Simulation summary

r2SCAN+U shifted to the HSE06 gap run on Ba2VOF6 (space group Cc) finished: energy at which direct absorption first reaches 1 per micrometre = 5.82 eV, calculated absorption onset relative to the band gap = 2.30 eV, energy at which direct absorption first reaches 10 per micrometre = 6.14 eV, direct absorption coefficient at 589 nm = 0.00 per μm, maximum theoretical PV efficiency for a 0.5-micrometer-thick absorber (direct absorption only) = 0.1 %
r2SCAN+rVV10 shifted to the HSE06 gap run on C13H11ClO3 (space group P21) finished: energy at which direct absorption first reaches 1 per micrometre = 3.35 eV, calculated absorption onset relative to the band gap = 0.21 eV, energy at which direct absorption first reaches 10 per micrometre = 3.37 eV, direct absorption coefficient at 589 nm = 0.00 per μm, maximum theoretical PV efficiency for a 0.5-micrometer-thick absorber (direct absorption only) = 1.8 %
r2SCAN+rVV10 shifted to the HSE06 gap run on Rb2CeAcS4 (space group P2/m) finished: energy at which direct absorption first reaches 1 per micrometre = 3.33 eV, calculated absorption onset relative to the band gap = 0.13 eV, energy at which direct absorption first reaches 10 per micrometre = 5.43 eV, direct absorption coefficient at 589 nm = 0.00 per μm, maximum theoretical PV efficiency for a 0.5-micrometer-thick absorber (direct absorption only) = 1.5 %
r2SCAN+rVV10 shifted to the HSE06 gap run on InAsS4 (space group I-4, tetragonal) finished: energy at which direct absorption first reaches 1 per micrometre = 3.38 eV, calculated absorption onset relative to the band gap = 0.44 eV, energy at which direct absorption first reaches 10 per micrometre = 3.52 eV, direct absorption coefficient at 589 nm = 0.00 per μm, maximum theoretical PV efficiency for a 0.5-micrometer-thick absorber (direct absorption only) = 1.6 %
r2SCAN+rVV10 shifted to the HSE06 gap run on Cs3NaZn2Cl8 (space group P-3m1, trigonal) finished: energy at which direct absorption first reaches 1 per micrometre = 6.14 eV, calculated absorption onset relative to the band gap = 0.02 eV, energy at which direct absorption first reaches 10 per micrometre = 6.84 eV, direct absorption coefficient at 589 nm = 0.00 per μm, maximum theoretical PV efficiency for a 0.5-micrometer-thick absorber (direct absorption only) = 0.0 %
r2SCAN+U shifted to the HSE06 gap run on alpha-CoV2O6 (space group C2/m, monoclinic) finished: energy at which direct absorption first reaches 1 per micrometre = 3.25 eV, calculated absorption onset relative to the band gap = 0.03 eV, energy at which direct absorption first reaches 10 per micrometre = 3.44 eV, direct absorption coefficient at 589 nm = 0.00 per μm, maximum theoretical PV efficiency for a 0.5-micrometer-thick absorber (direct absorption only) = 2.5 %
r2SCAN+rVV10 shifted to the HSE06 gap run on Rb4BrCl3 (space group Cmmm, orthorhombic) finished: energy at which direct absorption first reaches 1 per micrometre = 5.98 eV, calculated absorption onset relative to the band gap = 0.09 eV, energy at which direct absorption first reaches 10 per micrometre = 6.87 eV, direct absorption coefficient at 589 nm = 0.00 per μm, maximum theoretical PV efficiency for a 0.5-micrometer-thick absorber (direct absorption only) = 0.0 %
r2SCAN+rVV10 shifted to the HSE06 gap run on (HNO3)(XeF2) (space group Pnma, orthorhombic) finished: energy at which direct absorption first reaches 1 per micrometre = 4.76 eV, calculated absorption onset relative to the band gap = 0.10 eV, energy at which direct absorption first reaches 10 per micrometre = 6.22 eV, direct absorption coefficient at 589 nm = 0.00 per μm, maximum theoretical PV efficiency for a 0.5-micrometer-thick absorber (direct absorption only) = 0.0 %
r2SCAN+rVV10 shifted to the HSE06 gap run on K2Na(CO3)(HCO3)·2H2O (space group Pnma) finished: energy at which direct absorption first reaches 1 per micrometre = 7.62 eV, calculated absorption onset relative to the band gap = 1.28 eV, energy at which direct absorption first reaches 10 per micrometre = 8.57 eV, direct absorption coefficient at 589 nm = 0.00 per μm, maximum theoretical PV efficiency for a 0.5-micrometer-thick absorber (direct absorption only) = 0.0 %
r2SCAN shifted to the HSE06 gap run on BaGa2SiS6 (space group P1, triclinic) finished: energy at which direct absorption first reaches 1 per micrometre = 4.31 eV, calculated absorption onset relative to the band gap = 0.47 eV, energy at which direct absorption first reaches 10 per micrometre = 4.57 eV, direct absorption coefficient at 589 nm = 0.00 per μm, maximum theoretical PV efficiency for a 0.5-micrometer-thick absorber (direct absorption only) = 0.0 %
r2SCAN+U shifted to the HSE06 gap run on BaVF5 (space group C2/c) finished: energy at which direct absorption first reaches 1 per micrometre = 6.28 eV, calculated absorption onset relative to the band gap = 2.60 eV, energy at which direct absorption first reaches 10 per micrometre = 7.39 eV, direct absorption coefficient at 589 nm = 0.00 per μm, maximum theoretical PV efficiency for a 0.5-micrometer-thick absorber (direct absorption only) = 0.1 %
r2SCAN+U shifted to the HSE06 gap run on Bi5FeTi3O15 (space group Cm, monoclinic) finished: energy at which direct absorption first reaches 1 per micrometre = 4.08 eV, calculated absorption onset relative to the band gap = 0.47 eV, energy at which direct absorption first reaches 10 per micrometre = 4.76 eV, direct absorption coefficient at 589 nm = 0.00 per μm, maximum theoretical PV efficiency for a 0.5-micrometer-thick absorber (direct absorption only) = 0.1 %
r2SCAN+U shifted to the HSE06 gap run on NiTi4(PO4)6 (space group R-3, rhombohedral) finished: energy at which direct absorption first reaches 1 per micrometre = 4.55 eV, calculated absorption onset relative to the band gap = 0.21 eV, energy at which direct absorption first reaches 10 per micrometre = 4.72 eV, direct absorption coefficient at 589 nm = 0.00 per μm, maximum theoretical PV efficiency for a 0.5-micrometer-thick absorber (direct absorption only) = 0.0 %
r2SCAN+U shifted to the HSE06 gap run on K2MnCl4·2H2O (space group I-42m, tetragonal) finished: energy at which direct absorption first reaches 1 per micrometre = 5.97 eV, calculated absorption onset relative to the band gap = 0.92 eV, energy at which direct absorption first reaches 10 per micrometre = 6.72 eV, direct absorption coefficient at 589 nm = 0.00 per μm, maximum theoretical PV efficiency for a 0.5-micrometer-thick absorber (direct absorption only) = 0.0 %
r2SCAN+rVV10 shifted to the HSE06 gap run on C12H11N5O6S (space group P-1) finished: energy at which direct absorption first reaches 1 per micrometre = 3.34 eV, calculated absorption onset relative to the band gap = 0.20 eV, energy at which direct absorption first reaches 10 per micrometre = 3.95 eV, direct absorption coefficient at 589 nm = 0.00 per μm, maximum theoretical PV efficiency for a 0.5-micrometer-thick absorber (direct absorption only) = 1.2 %
r2SCAN shifted to the HSE06 gap + SOC run on Rb3La2BiSe6 (space group C2/m, monoclinic) finished: energy at which direct absorption first reaches 1 per micrometre = 2.79 eV, calculated absorption onset relative to the band gap = 0.05 eV, energy at which direct absorption first reaches 10 per micrometre = 2.79 eV, direct absorption coefficient at 589 nm = 0.00 per μm, maximum theoretical PV efficiency for a 0.5-micrometer-thick absorber (direct absorption only) = 7.2 %
r2SCAN+U shifted to the HSE06 gap run on MnSnF6 (space group R-3, rhombohedral) finished: energy at which direct absorption first reaches 1 per micrometre = 4.67 eV, calculated absorption onset relative to the band gap = 0.60 eV, energy at which direct absorption first reaches 10 per micrometre = 5.56 eV, direct absorption coefficient at 589 nm = 0.00 per μm, maximum theoretical PV efficiency for a 0.5-micrometer-thick absorber (direct absorption only) = 0.0 %
r2SCAN shifted to the HSE06 gap run on RbBiF4 (space group Pmmn, orthorhombic) finished: energy at which direct absorption first reaches 1 per micrometre = 6.63 eV, calculated absorption onset relative to the band gap = 0.12 eV, energy at which direct absorption first reaches 10 per micrometre = 6.68 eV, direct absorption coefficient at 589 nm = 0.00 per μm, maximum theoretical PV efficiency for a 0.5-micrometer-thick absorber (direct absorption only) = 0.0 %
r2SCAN+U shifted to the HSE06 gap run on RbCrMo2O8 (space group P-3, trigonal) finished: energy at which direct absorption first reaches 1 per micrometre = 4.47 eV, calculated absorption onset relative to the band gap = 0.32 eV, energy at which direct absorption first reaches 10 per micrometre = 4.48 eV, direct absorption coefficient at 589 nm = 0.00 per μm, maximum theoretical PV efficiency for a 0.5-micrometer-thick absorber (direct absorption only) = 0.0 %
r2SCAN+rVV10 shifted to the HSE06 gap run on NaGaHfCl6 (space group P-31c, trigonal) finished: energy at which direct absorption first reaches 1 per micrometre = 3.95 eV, calculated absorption onset relative to the band gap = 0.35 eV, energy at which direct absorption first reaches 10 per micrometre = 4.16 eV, direct absorption coefficient at 589 nm = 0.00 per μm, maximum theoretical PV efficiency for a 0.5-micrometer-thick absorber (direct absorption only) = 0.1 %
r2SCAN+U shifted to the HSE06 gap run on ScV(PO4)2 (space group C2/m) finished: energy at which direct absorption first reaches 1 per micrometre = 4.89 eV, calculated absorption onset relative to the band gap = 1.46 eV, energy at which direct absorption first reaches 10 per micrometre = 5.28 eV, direct absorption coefficient at 589 nm = 0.00 per μm, maximum theoretical PV efficiency for a 0.5-micrometer-thick absorber (direct absorption only) = 0.2 %
r2SCAN+U shifted to the HSE06 gap run on Ba2AcUO6 (space group P2_1/c, monoclinic) finished: energy at which direct absorption first reaches 1 per micrometre = 5.49 eV, calculated absorption onset relative to the band gap = 1.60 eV, energy at which direct absorption first reaches 10 per micrometre = 5.74 eV, direct absorption coefficient at 589 nm = 0.00 per μm, maximum theoretical PV efficiency for a 0.5-micrometer-thick absorber (direct absorption only) = 0.0 %
r2SCAN+rVV10 shifted to the HSE06 gap run on Cs4PuO5 (space group I4, tetragonal) finished: energy at which direct absorption first reaches 1 per micrometre = 4.02 eV, calculated absorption onset relative to the band gap = 0.91 eV, energy at which direct absorption first reaches 10 per micrometre = 4.26 eV, direct absorption coefficient at 589 nm = 0.00 per μm, maximum theoretical PV efficiency for a 0.5-micrometer-thick absorber (direct absorption only) = 0.4 %
r2SCAN+rVV10 shifted to the HSE06 gap run on C16H18ClN3O2 (space group P-1, triclinic) finished: energy at which direct absorption first reaches 1 per micrometre = 3.14 eV, calculated absorption onset relative to the band gap = 0.21 eV, energy at which direct absorption first reaches 10 per micrometre = 3.92 eV, direct absorption coefficient at 589 nm = 0.00 per μm, maximum theoretical PV efficiency for a 0.5-micrometer-thick absorber (direct absorption only) = 2.7 %